Calculated properties

We ran HSE06 on NbRu2Pt (P4/mmm) (shear strain of +1.12% between the [100] and [001] directions) and found that its density of electronic states g(E) within roughly 0.2 eV on either side of the Fermi level is 0.465 states/eV per atom, its average vF is 6.520 10⁵ m/s, its strain-induced change in total energy is 1.330 meV atom⁻¹ and its shear stress is 2.667 GPa. When Ti3Mo3N4 (P4mm) is calculated with PBEsol, the density of electronic states g(E) within roughly 0.2 eV on either side of the Fermi level is 0.560 states/eV per atom. We ran OFR2 on ordered W0.4Mo0.6C (P-6m2) and found that its density of electronic states g(E) within roughly 0.2 eV on either side of the Fermi level is 0.194 states/eV per atom. We ran LDA on VAu3Cu2 (P4/mmm) (lattice parameters set to VPd3Cu2 values) and found that its density of electronic states g(E) within roughly 0.2 eV on either side of the Fermi level is 0.583 states/eV per atom. We ran r2SCAN on SrMo2Si2C (P4/mmm) (shear strain of +1.2% between the [100] and [001] directions) and found that its density of electronic states g(E) within roughly 0.2 eV on either side of the Fermi level is 0.418 states/eV per atom, its strain-induced change in total energy is 0.681 meV atom⁻¹ and its shear stress is 1.096 GPa. When ZrTiSi (Fmmm) is calculated with HSE06, the density of electronic states g(E) within roughly 0.2 eV on either side of the Fermi level is 0.358 states/eV per atom. When WC-type niobium nitride (P-6m2) (under uniaxial strain of -3% in the [11-20] direction, other dimensions fixed) is calculated with r2SCAN, the density of electronic states g(E) within roughly 0.2 eV on either side of the Fermi level is 0.079 states/eV per atom, the strain-induced change in total energy is 19.70 meV atom⁻¹ and the uniaxial stress (tension positive) is -20.22 GPa. When BaLu2As2 (I4/mmm) (on the lattice of BaSc2As2) is calculated with OFR2, the density of electronic states g(E) within roughly 0.2 eV on either side of the Fermi level is 0.817 states/eV per atom.